compound	symmetry	case	observed	functional	remark	result
reaction 3 Ir(CH2CHCH2)3(g) + 10 SiH3Cl(g) → Ir3Si5(s) + 9 CH3CHCH2(g) + 5 SiCl2(g) + 21/2 H2(g)	-	-	-	r2SCAN+rVV10//rev-vdW-DF2	this method missed its lab check, putting depositions too far uphill	electronic reaction energy ΔE$_r$ -4.79 eV; free energy change of the reaction at 200 °C, 1 bar of each gas -12.85 eV; free energy change of the reaction at 300 °C, 1 bar of each gas -14.51 eV; free energy change of the reaction at 400 °C, 1 bar of each gas -16.16 eV
N$_2$ dissociation (N$_2$* → 2 N*) on Ir(111) with 7.8 preadsorbed NH per nm²	-	lateral cell area: 1.03 nm²	-	RPBE//rev-vdW-DF2	the layer rearranges into a higher form than its reference, and a lower one may exist	reverse E$_a$ relative to isolated adsorbed products 1.85 eV; transition-state energy referenced to the vapor-phase reactant 4.00 eV; ΔE$_a$,app (covered − clean), with gas-phase reference states 1.41 eV
an isolated pair of neutral Xe and W atoms	-	lowest electronic state found, spin-unrestricted	-	scalar-relativistic r2SCAN	-	number of unpaired electrons (n$_α$ − n$_β$) at r = 1.1 Å 2; number of unpaired electrons (n$_α$ − n$_β$) at r = 1.2 Å 2; number of unpaired electrons (n$_α$ − n$_β$) at r = 1.3 Å 2; number of unpaired electrons (n$_α$ − n$_β$) at r = 1.4 Å 0.00; number of unpaired electrons (n$_α$ − n$_β$) at r = 1.5 Å 4; number of unpaired electrons (n$_α$ − n$_β$) at r = 1.6 Å 4
SiGe (F-43m) with Pb on 3.12% of the Si sites (7.3×10²⁰ cm⁻³)	-	ordered alloy, periodic array of neutral dopants, at the undoped r2SCAN lattice, no spin-orbit coupling	-	TASK on r2SCAN geometries	the same calculation in HSE06 missed its lab check	theoretical doped-minus-undoped band gap difference using the host-like band edges -0.077 eV
reaction Ta(N(CH$_3$)$_2$)5(g) + SiH$_4$(g) → Ta(N(CH$_3$)$_2$)4(SiH$_3$)(g) + HN(CH$_3$)$_2$(g)	-	-	-	ωB97M-V//ωB97X-D3(BJ)	-	Eckart tunnelling correction κ for the highest-energy TS at 100 °C 4.2; Eckart tunnelling correction κ for the highest-energy TS at 200 °C 2.3; Eckart tunnelling correction κ for the highest-energy TS at 300 °C 1.7; Eckart tunnelling correction κ for the highest-energy TS at 400 °C 1.5
water attack on cluster-modeled SiO$_2$ (Si(OSiH$_3$)$_2$(OH)-OSiH$_3$) with Si-O bond rupture in aqueous solution	-	+3 explicit H2O, pure H2O, associative	-	ωB97M-V/SMD//B3LYP-D4	this method missed its lab check	complexation free energy at 25 °C (reactant complex minus separated reactants) 18.1 kJ/mol; first transition-state free energy referenced to the reactants at infinite separation (silicon–oxygen bond formation, 25 °C) 52.7 kJ/mol; ΔG of the first intermediate (adduct) vs. separated reactants at 25 °C 51.6 kJ/mol; Gibbs free energy of the second intermediate (adduct) relative to the separated reactants at 25 °C 82.1 kJ/mol; Gibbs energy of the third reaction intermediate (adduct) minus the summed Gibbs energies of the individual reactants at 25 °C 69.1 kJ/mol; Gibbs free energy change at 25 °C on going from the separated reactants to transition state 4 (breaking of the Si-O bond) 74.7 kJ/mol
(201) platinum silicide surface	Pnma	outer planes as cut: Pt/Si/Si/Pt at depths of 0.0/0.3/0.6/0.9 Å, axes: 5.7 × 3.6 × 6.0 Å	PtSi (Pnma): work function 4.97 eV	optB88-vdW//rev-vdW-DF2	not checked against measurements	WF 5.1 eV
amorphous TiSi2O6	-	one H2 molecule	-	transition-state theory on PBE0-D3(BJ) on r2SCAN+rVV10 geometries	not checked against measurements; a learned potential made the glass; uncertain by an order of magnitude or more; a real film may be far more permeable	log10 of the permeation coefficient in mol/(m·s·Pa) (low-pressure limit, 25 °C, median of 5 cells) -19.8; log10 of the permeation coefficient in mol/(m·s·Pa) (low-pressure limit, 200 °C, median of 5 cells) -17.3; log10 of the permeation coefficient in mol/(m·s·Pa) (low-pressure limit, 400 °C, median of 5 cells) -16.0; log10 of the permeation coefficient in mol/(m·s·Pa) (low-pressure limit, 900 °C, median of 5 cells) -14.6
dried amorphous SiO2, with strained, exposed Si and 1.4 free OH per nm²	-	O atom (in CH3O3S; bonded to S, and to Si of the surface) of reacted MeSO3H (split into CH3O3S (on Si) and H (on O)), coverage 0.69 per nm²	-	r2SCAN+rVV10	one small patch, and a learned potential made the glass; the surface is metastable, as it has a lower form; other products may be lower	bond length d(O-S) 1.59 angstrom; oxygen–silicon bond distance to the surface 1.67 angstrom; height z (z = 0 at the top heavy atom of the adsorbate-free surface) -0.1 angstrom
bilayer of WSSe (Se-W-S from the bottom) on MoSSe (S-Mo-Se from the bottom) sliding from AbA BcB to AbA CaC stacking	-	sites labeled bottom to top, uppercase for anions and lowercase for cations, strained to the same lattice parameter	-	rev-vdW-DF2	not checked against measurements; sensitive to the choice of valence shells	interlayer binding energy per unit area in the AbA CaC configuration 22.24 meV/Å^2; interlayer sliding barrier starting from the AbA CaC configuration 15.20 meV per unit cell; sliding barrier per unit area E$_b$/A from AbA CaC stacking 1.682 meV/Å^2; sliding barrier (out of AbA BcB stacking) 14.33 meV per unit cell; maximum interlayer shear stress for sliding out of AbA CaC stacking 453 MPa
gas-phase dissociative ionization e⁻ + GaMe(SiMe3) → GaMe + SiMe3⁺ + 2 e⁻	-	-	-	CCSD(T)//ωB97X-D3(BJ)	not checked against measurements	E$_{th}$ (thermochemical, 0 K) 7.47 eV
amorphous InZnO_x (In/Zn = 2/1)	-	O atom (bonded to 2 In and 1 Zn at 1.99 to 2.11 Å), defect-free, melt-quenched sample 2	-	LAK on r2SCAN geometries	such values missed their lab check; a learned potential made the glass	nuclear quadrupole coupling constant C_Q of ¹⁷O 4.91 MHz
a-InGaZnO$_4$ (low density, 5.53 g/cc)	-	O atom (bonded to 3 Ga at 1.86 to 1.89 Å), defect-free, melt-quenched sample 6	-	r2SCAN with semicore states	such values missed their lab check; a learned potential made the glass	nuclear quadrupole coupling constant C_Q of ¹⁷O 5.55 MHz
anatase TiO2 with 1 Pb for Ti and 2 interstitial H in 8 formula units	-	lowest arrangement found, stress-free, space group P2, the ideal anatase cell's axes a ≤ b	-	r2SCAN+rVV10	this method missed its lab check	soft-mode frequency along the a axis 245 cm^-1; soft phonon frequency for polarization along b 245 cm^-1; frequency of the soft mode polarized along c 259 cm^-1; soft-mode fraction of the ionic dielectric constant along a 0.10; Δε$_{soft}$/ε$_{ion}$ along b 0.10; soft-mode fraction of the ionic dielectric tensor component ε$_{ion}$,cc 0.17
RhCl(PF3)2* → RhCl(PF3)* + PF3* on Rh(111) precovered with 5.1 H atoms/nm²	-	A = 1.57 nm²	-	harmonic transition-state theory on optB88-vdW//rev-vdW-DF2	the same calculation in rev-vdW-DF2 missed its lab check on clean surfaces' barriers; it may split as it lands; may be too fast, as any rise to the separated fragments isn't counted	log10 of the forward rate coefficient in s⁻¹ at 200 °C 9.9; log10 of the forward rate coefficient in s⁻¹ at 300 °C 10.5; log10 of the forward rate coefficient in s⁻¹ at 400 °C 10.8
stepped (0001) surface of 4H-SiC (bilayer step height), all other surface sites capped by H	-	reaction SiH2(g) → SiH2* (addition to dangling bonds; the Si atom bridges the two sites) at an atom of a step's edge and a top atom bonded to it (bare C and bare Si), lateral cell area of 2.62 nm²	-	ωB97M-V//r2SCAN+rVV10	not checked against measurements; a structure isn't fully relaxed	energy change on going from the separated reactants to the product -3.32 eV
a single Zn adatom on bare θ-TaN(0001), ending in Ta	-	-	-	rev-vdW-DF2	the same calculation in r2SCAN+rVV10 missed its lab check on metal adatoms	adatom adsorption energy, E$_{ads}$ = E(slab+atom) − E(slab) − E(atom) -1.710 eV
the gas-phase reaction Al(CH3CH2CH2CH2)(CH3)2 → Al(CH3)2 + CH3CH2CH2CH2	-	-	-	a collision-limit estimate on ωB97M(2)//PBE0-D3(BJ) with Lindemann falloff	not checked against measurements	log10(k$_{max}$ / s⁻¹) at 300 °C in 100 Pa N$_2$, with k$_{max}$ an upper bound on the rate constant -10.5
disilicon dinitride oxide	Cmc2$_1$	Ni interstitial (Ni$_{\mathrm{i}}$)	-	DD-RSH-CAM	a lower state may be missing; this method missed its lab check	maximum stable charge state, q$_{max}$ 2 e
reaction AsO$_2$F(g) → AsO$_2$(g) + F(g)	-	-	-	PBE0-D3(BJ)//ωB97X-D3(BJ)	not checked against measurements	D_0 3.71 eV
ruthenium monosilicide	Pm$\bar{3}$m	O interstitial (O$_{\mathrm{i}}$), a further low-energy site, O surrounded by 2 Si and 2 Ru, offset 1.60 Å from the closest undisplaced Si position	-	r2SCAN	-	O Bader charge -1.54 e; QTAIM atomic basin volume of O 8.5 Å^3
gas-phase reaction Sn(hfac)2 → Sn(hfac) + hfac	-	hfac: hexafluoroacetylacetonato	-	ωB97M-V//PBE0-D3(BJ)	not checked against measurements	BDE at 298 K 375.7 kJ/mol; reaction Gibbs free energy at 298 K and 1 bar 313 kJ/mol; reaction Gibbs free energy at 500 K and 1 bar 267 kJ/mol; reaction Gibbs free energy at 700 K and 1 bar 222 kJ/mol
Zr(NEtMe)4 adsorbed on β-Si3N4(0001) with 6.0 F and 6.0 NH per nm²	-	molecular adsorption, coverage 0.67 nm⁻²	-	HSE06-D3//r2SCAN+rVV10	not checked against measurements	electronic adsorption energy ΔE$_{ads}$, exothermic negative -0.84 eV
amorphous oxide with a metal composition of In:Ga:Zn = 1:3:2	-	Zn atom (neighbours O at 1.89, 1.90, 2.12 and 2.19 Å; nearest metal Ga at 2.87 Å; 3.87 Å from the defect) at an O vacancy (charge +1; the missing O was bonded to 2 Ga and 1 Zn; nearest metals Ga at 1.9 Å, Ga at 1.9 Å, Zn at 2.8 Å, Ga at 3.2 Å and Ga at 3.3 Å)	-	HSE06 on r2SCAN geometries	a learned potential made the glass; this form is never the stable one in HSE06	s-projected atomic spin population (PAW sphere) -0.001 electrons; spin-up minus spin-down p occupancy of the atom's PAW sphere -0.001 electrons; n$_d$↑ − n$_d$↓ in the atom's PAW sphere 0.000 electrons
a-HfO$_2$ with a surface OH coverage of 6.7 per nm²	-	bis(cyclopentadienyl)dimethylhafnium adsorbed on a full inhibitor layer of trimethoxy(propyl)silane (bound by Si(nPr)(OMe)3 + H* → SiC5H13O2* + CH4O; 2.5 per nm²), less one molecule per cell,, slab cell with a surface area of 1.19 nm²	-	transition-state theory on optB88-vdW//r2SCAN+rVV10	not checked against measurements; one patch of a glass that a learned potential made; with estimated vibrations	Arrhenius parameter E$_a$ of molecular desorption at 250 °C 1.16 eV; log10 k$_{des}$ (k$_{des}$ in s⁻¹) for desorption of the intact molecule at 150 °C 4.0; log10 k$_{des}$ (k$_{des}$ in s⁻¹) for desorption of the intact molecule at 250 °C 6.6; log10 k$_{des}$ (k$_{des}$ in s⁻¹) for desorption of the intact molecule at 350 °C 8.4
TaO$_2$⁺ + H + 2e⁻ channel in electron ionization of gaseous TaO$_2$H	-	-	-	ωB97M-V//ωB97X-D3(BJ)	not checked against measurements	E$_{th}$ (thermochemical, 0 K) 11.69 eV
gaseous AlCl2(PH3)	-	name: dichloro(phosphine)aluminium	-	B2GP-PLYP-D3(BJ)//ωB97X-D3(BJ)	not checked against measurements	vertical ionization potential 7.38 eV; adiabatic ionisation energy 6.22 eV; vertical electron affinity 0.97 eV; electron affinity (adiabatic, anion in loosely held pieces) 1.84 eV; anion VDE (anion is a weakly bound complex of fragments) 2.92 eV
a-Al$_2$O$_3$ with a surface OH coverage of 7.2 per nm²	-	reaction [C2H3O2]* + Mo(cht)(CO)3 → [C2H3O2]Mo(cht)(CO)2* + CO (Mo(cht)(CO)3 = tricarbonyl(cycloheptatriene)molybdenum) at a full inhibitor layer of acetic acid (bound by AcOH + OH* → C2H3O2* + H2O; 5.4 per nm²), less one molecule per cell,, A = 1.11 nm², P = 10 Pa	-	transition-state theory on ωB97M-V//r2SCAN+rVV10	not checked against measurements; one patch of a glass that a learned potential made; the reference layer relaxed to a lower form; the slab has a lower form; with estimated vibrations	Arrhenius-form activation energy for release of the gaseous product from the surface at 250 °C 0.26 eV; log10 k$_{des}$ (k$_{des}$ in s⁻¹) for the gaseous product at 250 °C 11.8
an isolated pair of neutral Be and Ag atoms	-	lowest electronic state found	-	scalar-relativistic r2SCAN	-	energy gap between the two lowest electronic configurations found at 0.8 Å 0.37 eV; energy gap between the two lowest electronic configurations found at 0.9 Å 0.62 eV; energy gap between the two lowest electronic configurations found at 1 Å 0.74 eV; energy gap between the two lowest electronic configurations found at 1.1 Å 0.83 eV; energy gap between the two lowest electronic configurations found at 1.2 Å 0.90 eV; energy gap between the two lowest electronic configurations found at 1.3 Å 0.97 eV
SiN(CH$_3$)$_2$(ads) + H(ads) → HN(CH$_3$)$_2$(ads) + Si(ads) on Si-terminated Mo$_3$Si(110)	-	-	-	harmonic transition-state theory on r2SCAN+rVV10//rev-vdW-DF2	the same calculation in rev-vdW-DF2 missed its lab check on barriers	200 °C forward rate constant per site at unit coverages, log10(k/s⁻¹) 0.7; 300 °C forward rate constant per site at unit coverages, log10(k/s⁻¹) 3.0; 400 °C forward rate constant per site at unit coverages, log10(k/s⁻¹) 4.6; lg(k$_{rev}$/s⁻¹) at 300 °C, site-normalised, unit coverages 0.7
bare rutile TiO2(110)	-	etch step *Ti + *OH + HCl(g) → *Ti-Cl + H2O(g) (HCl turning OH into H2O; once the site has reacted with 1 HCl), 1.15 nm² cell	-	RPBE//r2SCAN+rVV10	not checked against measurements; sensitive to the slab's thickness	ΔE (separated reactants → separated products) 0.36 eV; ΔE$_{rxn}$ (separated reactants → separated products, most favourable site found) 0.22 eV; reaction energy to the adsorbed products, referenced to the separated reactants, excluding desorption -0.48 eV
Ag in place of one Si atom 4.6 Å below the Si-terminated NiSi2(111) surface	-	-	-	BEEF-vdW on rescaled rev-vdW-DF2 geometries	the same calculation in rev-vdW-DF2 missed its lab check on pure metals	formation energy of substitutional Ag on the Si site (referenced to the elemental solids) 0.70 eV